DFT results

We ran PBEsol on SZn [P3m1, no. 156] ((0001) in-plane biaxial strain of -1%) and found that its elastic strain energy is 2.153 meV per atom and its average in-plane normal stress (+ tensile, − compressive) is -1.650 GPa. When cubic perovskite AlLaO$_{3}$ ((111) in-plane biaxial strain of -2%) is calculated with PET-OMat-S (machine-learned potential), the elastic strain energy is 12.73 meV per atom and the average in-plane normal stress (+ tensile, − compressive) is -9.561 GPa. We ran non-SCC DFTB (tight binding) on coesite (SiO2) [C2/c] (+2.25% biaxial strain in the (001) plane, other dimensions held) and found that its elastic strain energy is 9.414 meV per atom and its average in-plane normal stress (+ tensile, − compressive) is 6.198 GPa. We ran PET-OMat-S (machine-learned potential) on A15 Nb3Pt [Pm-3n] (-1% biaxial strain in the (001) plane) and found that its elastic strain energy is 4.821 meV per atom and its average in-plane normal stress (+ tensile, − compressive) is -4.437 GPa. We ran PET-MAD-S 1.6 (machine-learned potential) on S$_{5}$Se$_{2}$Sn$_{4}$Te [Cm, no. 8] ((001) in-plane biaxial strain of +0.75%) and found that its elastic strain energy is 0.861 meV per atom and its average in-plane normal stress (+ tensile, − compressive) is 0.700 GPa. We ran PET-OMat-S (machine-learned potential) on Ge$_{9}$Si$_{2}$Sn [Cm, no. 8] (ε_[010] = +4.5%, uniaxial) and found that its elastic strain energy is 14.45 meV per atom and its σ$_{uniaxial}$ (tensile > 0) is 4.217 GPa. When Hg$_{2}$Si$_{2}$Sr [Imm2, no. 44] ((001) in-plane biaxial strain of +2.4%) is calculated with SevenNet-l3i5 (machine-learned potential), the elastic strain energy is 5.492 meV per atom and the average in-plane normal stress (+ tensile, − compressive) is 1.524 GPa. We ran r2SCAN on YAgGe [P-62m] (-3% uniaxial strain along [11-20], other dimensions held) and found that its elastic strain energy is 10.10 meV per atom and its σ$_{uniaxial}$ (tensile > 0) is -5.196 GPa.